We ran r2SCAN on Y₂B₄C [#71] and found that its resistivity times mean free path along worst axis is 22.7 ×10⁻¹⁶ Ω m². We ran r2SCAN on TaRhGe [#62] and found that its resistivity times mean free path along worst axis is 78.8 ×10⁻¹⁶ Ω m². When CaAgZn [#46] is calculated with r2SCAN, the resistivity times mean free path along worst axis is 20.8 ×10⁻¹⁶ Ω m². We ran r2SCAN on Ca2Pd3In [R-3m] and found that its resistivity times mean free path along worst axis is 19.2 ×10⁻¹⁶ Ω m². We ran r2SCAN on La2RuIn [Amm2] and found that its resistivity times mean free path along worst axis is 35.4 ×10⁻¹⁶ Ω m². We ran r2SCAN on ZrV2Al4 [I4/mmm] and found that its resistivity times mean free path along worst axis is 77.1 ×10⁻¹⁶ Ω m². When Cr₂GeTe₆ [#162] is calculated with r2SCAN+rVV10, the resistivity times mean free path along worst axis is 33.6 ×10⁻¹⁶ Ω m². When Y₂CuAl [#38] is calculated with r2SCAN, the resistivity times mean free path along worst axis is 27.6 ×10⁻¹⁶ Ω m² and the spin polarisation of current is 7 %. When HfCrZn₁₁ [#12] is calculated with r2SCAN, the resistivity times mean free path along worst axis is 32.0 ×10⁻¹⁶ Ω m². When Ca₂Cu₄GeSb₃ [#115] is calculated with r2SCAN, the resistivity times mean free path along worst axis is 53.0 ×10⁻¹⁶ Ω m². When dizirconium carbide [#62] is calculated with r2SCAN, the resistivity times mean free path along worst axis is 25.0 ×10⁻¹⁶ Ω m². When Sc₄AlSnN₂ [#187] is calculated with r2SCAN, the resistivity times mean free path along worst axis is 68.2 ×10⁻¹⁶ Ω m². We ran r2SCAN on ScPdAu₆ [#12] and found that its resistivity times mean free path along worst axis is 16.7 ×10⁻¹⁶ Ω m². When PuAgCd [#187] is calculated with r2SCAN, the resistivity times mean free path along worst axis is 22.9 ×10⁻¹⁶ Ω m². We ran r2SCAN on Fe3Ni12Ge [P4/mmm] and found that its resistivity times mean free path along worst axis is 16.3 ×10⁻¹⁶ Ω m² and its spin polarisation of current is 68 %. When Pd6Pt5Cu [Cmmm] is calculated with r2SCAN, the resistivity times mean free path along worst axis is 9.07 ×10⁻¹⁶ Ω m². We ran r2SCAN on ScHf2Co3 [P-3m1] and found that its resistivity times mean free path along worst axis is 16.6 ×10⁻¹⁶ Ω m² and its spin polarisation of current is 72 %. We ran r2SCAN on Rh₃B [#44] and found that its resistivity times mean free path along worst axis is 10.4 ×10⁻¹⁶ Ω m² and its spin polarisation of current is 1 %. We ran r2SCAN on La2Pd3AuGa4 [P-4m2] and found that its resistivity times mean free path along worst axis is 26.7 ×10⁻¹⁶ Ω m². We ran r2SCAN on ZrTi5Ru6 [Immm] and found that its resistivity times mean free path along worst axis is 25.9 ×10⁻¹⁶ Ω m². When Ba₃Sn₄Bi [#140] is calculated with r2SCAN, the resistivity times mean free path along worst axis is 64.9 ×10⁻¹⁶ Ω m². We ran r2SCAN on Y₇Rh₂Te₂ [#44] and found that its resistivity times mean free path along worst axis is 111 ×10⁻¹⁶ Ω m². When Ta₆W₅Rh [#71] is calculated with r2SCAN, the resistivity times mean free path along worst axis is 13.1 ×10⁻¹⁶ Ω m². When MgFe₂ [#194] is calculated with r2SCAN, the resistivity times mean free path along worst axis is 16.9 ×10⁻¹⁶ Ω m² and the spin polarisation of current is 86 %.